When C₁₄H₁₈O₂ in P1̄ is calculated with r2SCAN+rVV10, the NN H–O separation is 0.98 angstrom, the NN C–H separation is 1.08 angstrom, the NN C–O separation is 1.22 angstrom and the closest C–C contact distance is 1.33 angstrom.